First-principles data

Q: What does HSE06 hybrid DFT give for Zr_Y in Sc₃YO₆ (Ia3̄, No. 206)?
A: The zero-phonon line (ZPL) for hole capture at q = 0 is 5.06 eV, the lattice reorganization energy λ (h⁺ capture, initial q = 0) is 1.01 eV, the mean phonon energy E_ph for capture of a hole by the 0 charge state is 70 meV, the Huang–Rhys factor S (lower bound, hole capture, q = 0) is 14.4, the classical energy barrier for hole capture by multiphonon emission at charge 0 is 4.09 eV and the photoluminescence peak energy for radiative recombination of a valence-band hole with the defect in charge state 0 is 4.06 eV.